Simulation summary

Compound, Symmetry, System, Method, Energy relative to the unstrained cell [meV/atom], "Uniaxial stress, positive in tension [GPa]"
MgTaNbO6, P-421m, "-2.4% uniaxial strain along [001], other dimensions held", PBEsol, 8.353, -10.03